First-principles data

[r2SCAN+rVV10] C7H9LiO9S (P-1): hull distance = 120 meV atom⁻¹, cohesive energy = 4.78 eV atom⁻¹, ρ = 1.80 g/cc
[r2SCAN] HfAu2Zn (P4/mmm): magnitude of the Hf spin magnetic moment with spin-orbit coupling = 0.36 Bohr magnetons, net μ_spin (SOC) = 0.61 μB per formula unit
[r2SCAN] Rh2PdSn2 (P4/mbm): CIELAB lightness L* = 72, CIE a* = -2, CIELAB b* = 5, CIELAB chroma C* = 6
[r2SCAN] RuB (P63/mmc): dNN(Ru–B) = 2.19 Å